Computed values

crystal & symmetry & system & functional & remark & result \\
\hline
Ru4Rh2CoNiAl8 & Cmmm & - & WC & - & density of states within about 0.4 eV of the Fermi energy 0.430 states/eV per atom \\
alpha-HMnO$_{2}$ & - & - & DFT (LDA) & doubtful: the cell's symmetry or starting geometry may have kept it from a lower structure & density of states within about 0.4 eV of the Fermi energy 0.376 states/eV per atom \\
Mo$_{2}$WTaSe$_{8}$ & P$\bar{6}$m2 & - & PBE+D3(BJ) & - & density of states within about 0.4 eV of the Fermi energy 0.200 states/eV per atom \\
CrTi$_{6}$C$_{4}$Al & P$\bar{6}$m2 & - & DFT-PBEsol & - & density of states within about 0.4 eV of the Fermi energy 0.450 states/eV per atom; near-E$_{F}$ spin polarization 5.41 %; largest atomic spin magnetic moment 2.482 μB \\
TiWO$_{4}$ & Pmn2$_{1}$ & - & vdW-DF-cx & - & density of states within about 0.4 eV of the Fermi energy 0.417 states/eV per atom \\
W$_{2}$NbTaO$_{8}$ & Cmm2 & (010) plane strained biaxially by +1% & DFT-r2SCAN & doubtful: the cells may differ in a second way, such as a distortion that only some of them made, so their differences needn't come from the stated change & density of states within about 0.4 eV of the Fermi energy 0.344 states/eV per atom; strain energy per atom 18.87 meV atom⁻¹; mean in-plane normal stress in the tension-positive convention 4.950 GPa \\
Pt$_{4}$Se$_{7}$Te & Cm & (001) plane strained biaxially by -0.8% & rev-vdW-DF2 & - & density of states within about 0.4 eV of the Fermi energy 0.315 states/eV per atom; strain energy per atom 0.956 meV atom⁻¹; mean in-plane normal stress in the tension-positive convention -0.858 GPa \\
Pb$_{5}$Ge$_{7}$ & Cm & fixed Sn$_{5}$Ge$_{7}$ cell & DFT-PBE & - & density of states within about 0.4 eV of the Fermi energy 0.429 states/eV per atom \\
Co8SiGe3 & Imm2 & - & DFT-PBEsol & - & density of states within about 0.4 eV of the Fermi energy 1.159 states/eV per atom \\
FeLaS$_{3}$ & R3m & - & DFT-PBE & - & density of states within about 0.4 eV of the Fermi energy 0.582 states/eV per atom; largest atomic spin magnetic moment 2.770 μB \\
Mn2AuPd & Pmmm & - & LDA (VWN) & - & density of states within about 0.4 eV of the Fermi energy 0.532 states/eV per atom; largest atomic spin magnetic moment 3.572 μB \\
Hf2Ti2AlN3 & P63/mmc & +2% biaxial strain in the (0001) plane, other dimensions held & DFT-r2SCAN & - & density of states within about 0.4 eV of the Fermi energy 0.297 states/eV per atom; mean in-plane normal stress in the tension-positive convention 8.901 GPa \\
Zr$_{4}$GeSi$_{7}$ & C2 & fixed Ti$_{4}$GeSi$_{7}$ cell & DFT (LDA) & - & density of states within about 0.4 eV of the Fermi energy 0.311 states/eV per atom \\
NaGe5 & P-421m & +1% uniaxial strain along [110] & DFT-r2SCAN & - & density of states within about 0.4 eV of the Fermi energy 0.182 states/eV per atom; stress along the uniaxial loading direction (positive for tension) 1.357 GPa \\
Ga2PCl & P3m1 & - & DFT-PBEsol & - & density of states within about 0.4 eV of the Fermi energy 0.157 states/eV per atom \\
Ta$_{2}$C$_{3}$ & Pnma & - & DFT-PBE & - & density of states within about 0.4 eV of the Fermi energy 0.230 states/eV per atom \\